TbTeBr in Pmmn, No. 59 by HSE06 (remark: 4f levels left out) -> theoretical direct band gap 2.06 eV, theoretical band-gap energy (incl. SOC) 1.76 eV
Rb2CuTaS4 in Fddd by HSE06 -> theoretical direct band gap 3.60 eV
BaGdCl5 in C2/c by HSE06 -> theoretical direct band gap 5.23 eV, theoretical band-gap energy (incl. SOC) 5.05 eV
ZnCu$_{2}$SiTe$_{2}$Se$_{2}$ in C2, No. 5 by HSE06 -> theoretical direct band gap 1.40 eV, theoretical band-gap energy (incl. SOC) 1.25 eV